With vdW-DF2, we obtain for tetragonal CaSnSe₂ (space group P4/mmm) a Hill-averaged shear modulus GH of 26.05 GPa, a VRH-averaged elastic modulus E of 65.01 GPa, an elastic stiffness c11 of 78.76 GPa, an elastic stiffness c12 of 34.10 GPa, an elastic stiffness c13 of 16.26 GPa and an elastic stiffness c33 of 95.84 GPa.